Task: estimate the PBEsol result for alpha-Ge.
Answer: density 5.246 g/cm³, mean distance to the nearest neighbour 2.462 Å, lattice constant a 5.687 Å and mean distance from the Ge site to its 4 nearest neighbours 2.462 Å
In experiments on it, the density is 5.36 g/cm³ (diamond, 293 K) and a = 5.657 Å (diamond cubic (cF8-C), secondary phase in Er-Li-Ge alloy, powder X-ray diffraction).

Task: estimate the PBEsol result for the strontium hafnium zirconium oxide Sr$_{2}$HfZrO$_{6}$ [Pmna, orthorhombic].
Answer: density 6.606 g/cm³, mean distance to the nearest neighbour 2.158 Å, lattice constant a 5.778 Å, lattice constant b 8.118 Å and lattice constant c 5.798 Å

Task: estimate the PBEsol result for the tantalum platinum silicide TaPtSi$_{2}$ [Pmn2$_{1}$, orthorhombic].
Answer: density 11.53 g/cm³, mean distance to the nearest neighbour 2.533 Å, lattice constant a 3.498 Å, lattice constant b 5.618 Å, lattice constant c 6.336 Å and mean distance from the Ta site to its 10 nearest neighbours 2.729 Å

Q: What does PBEsol give for Mg3ZnO4 [C2/m] (C2/m order with 46% unlike pairs)?
A: The density is 4.449 g/cm³, the mean distance to the nearest neighbour is 2.104 Å, the lattice constant a is 10.35 Å, the lattice constant b is 5.975 Å, the lattice constant c is 5.178 Å and the β of the conventional cell is 109.4 °.